gaseous Sc(SMe)3, name: tris(methanethiolato)scandium
functional: ωB97X-D3(BJ)
shortest centre–ligand Sc–S bond distance: 2.350 Å
maximum Sc–S distance (central atom to ligand): 2.383 Å
smallest S–Sc–S bond angle: 116 deg
θ_max(S–Sc–S): 124 deg